Simulation summary

(010) TlAuNa4 surface [Fmmm], half a plane of Na2Tl2 termination above 3 Na | r2SCAN meta-GGA | surface relaxation Δz of the outer Na atoms (relative to the slab center, outward positive): 0.01 Å | surface relaxation Δz of the outer Tl atoms (relative to the slab center, outward positive): -0.77 Å
(10-11) NiPbF6 surface [R-3], half a plane of Ni termination above F | r²SCAN+U | surface relaxation Δz of the outer Ni atoms (relative to the slab center, outward positive): -1.94 Å